- Ba8PtS3I4 (R-3m): r²SCAN+rVV10 resistivity times mean free path along worst axis 188 ×10⁻¹⁶ Ω m²
- triclinic Nb<sub>2</sub>GdO<sub>6</sub> (P-1, no. 2): r2SCAN mean electron mass 7.70 m_e